## Sr₆As₃P [Cm, monoclinic]
DFT (LDA) results
hole effective mass (harmonic mean over directions): 0.251 m_e

## Ag2HfSeO6 [Fm-3m]
DFT (r2SCAN) results
remark: doubtful: two programs disagree under PBEsol
hole effective mass (harmonic mean over directions): 2.891 m_e

## Ge₆SSe₂Te₃ [C2/m, monoclinic]
DFT (r2SCAN) results
remark: doubtful: the gap is so narrow that the bands may be inverted
hole effective mass (harmonic mean over directions): 0.025 m_e

## CsLiCdSe₂ [Cm, monoclinic]
DFT (LDA) results
hole effective mass (harmonic mean over directions): 0.744 m_e